Calculated properties

DFT-HSE06 run on WHf4O11 (C2) finished: formation energy = -3.20 eV per atom
DFT-r2SCAN run on ordered Ta1.5Nb0.5MoCN2 (Amm2) finished: formation energy = -0.93 eV per atom
DFT-PBEsol run on ZnNi2Co2Si5 (P-3m1) finished: formation energy = -0.50 eV per atom
DFT-r2SCAN run on wurtzite MgTe finished: formation energy = -1.06 eV per atom [experiment: formation enthalpy = -209.3 kJ/mol, or -1.085 eV/atom (wurtzite, 298 K)]